## KLiSiF6 in P63mc
r2SCAN0 results
energy of formation: -3.46 eV/atom